{"formula": "CuPt-ordered InGaP2", "sg": "R3m, No. 160", "case": "at 1.5 GPa", "xc": "GGA-PBEsol", "lowest optical phonon at the zone centre (negative if imaginary) [cm⁻¹]": 60.04}
{"formula": "tetragonal NbW2", "sg": "I4/mmm, No. 139", "case": "+1.6% biaxial strain in the (001) plane, other dimensions held", "xc": "GGA-PBE", "lowest optical phonon at the zone centre (negative if imaginary) [cm⁻¹]": 144.2}
{"formula": "ZrTi3O8", "sg": "P2", "xc": "rigid-ion Morse (force field)", "lowest optical phonon at the zone centre (negative if imaginary) [cm⁻¹]": 203.2}
{"formula": "orthorhombic Al4P2AsSb", "sg": "Pmm2, No. 25", "case": "+3% uniaxial strain along [001], other dimensions held", "xc": "GFN1-xTB (tight binding)", "lowest optical phonon at the zone centre (negative if imaginary) [cm⁻¹]": 45.20}
{"formula": "rock-salt BaS", "sg": "Fm-3m", "case": "+2% uniaxial strain along [110], other dimensions held", "xc": "PET-OMAD-S (machine-learned potential)", "lowest optical phonon at the zone centre (negative if imaginary) [cm⁻¹]": 130.3}
{"formula": "monoclinic TiMo7", "sg": "P2/m, No. 10", "xc": "EAM (force field)", "lowest optical phonon at the zone centre (negative if imaginary) [cm⁻¹]": 109.7}
{"formula": "tetragonal Ba3Zr2HfO9", "sg": "P4/mmm, No. 123", "xc": "SevenNet-0 (machine-learned potential)", "lowest optical phonon at the zone centre (negative if imaginary) [cm⁻¹]": 62.22}
{"formula": "cubic MgLi2", "sg": "Fd-3m, No. 227", "case": "-1% biaxial strain in the (001) plane", "xc": "GGA-PBEsol", "remark": "doubtful", "lowest optical phonon at the zone centre (negative if imaginary) [cm⁻¹]": 57.09}
{"formula": "monoclinic Ru3Te5Se", "sg": "Cm, No. 8", "xc": "PET-OMat-S (machine-learned potential)", "lowest optical phonon at the zone centre (negative if imaginary) [cm⁻¹]": 67.10}
{"formula": "trigonal GeSi2", "sg": "P3m1, No. 156", "case": "-2% uniaxial strain along [0001]", "xc": "PET-OMat-S (machine-learned potential)", "lowest optical phonon at the zone centre (negative if imaginary) [cm⁻¹]": 72.05}
{"formula": "trigonal InAgCu2", "sg": "P-3m1, No. 164", "xc": "PET-OMat-S (machine-learned potential)", "lowest optical phonon at the zone centre (negative if imaginary) [cm⁻¹]": 60.08}
{"formula": "HfNiSn", "sg": "F-43m", "case": "on the lattice of HfPdSn", "xc": "DFT-LDA", "lowest optical phonon at the zone centre (negative if imaginary) [cm⁻¹]": 141.7}
{"formula": "trigonal MgZnO2", "sg": "P3m1, No. 156", "xc": "GGA-PBEsol", "lowest optical phonon at the zone centre (negative if imaginary) [cm⁻¹]": 130.8, "mean electronic relative permittivity": 3.806}
{"formula": "cubic BiPb2TaO6", "sg": "Fm-3m, No. 225", "xc": "SevenNet-0 (machine-learned potential)", "lowest optical phonon at the zone centre (negative if imaginary) [cm⁻¹]": -198.0}
{"formula": "tetragonal Hg2SSe", "sg": "P-4m2, No. 115", "case": "+1% biaxial strain in the (001) plane, other dimensions held", "xc": "MACE-MPA-0 (machine-learned potential)", "lowest optical phonon at the zone centre (negative if imaginary) [cm⁻¹]": 18.76}
{"formula": "hexagonal Ta3Ir3Ge2Si", "sg": "P-6, No. 174", "xc": "MACE-MPA-0 (machine-learned potential)", "lowest optical phonon at the zone centre (negative if imaginary) [cm⁻¹]": 47.27}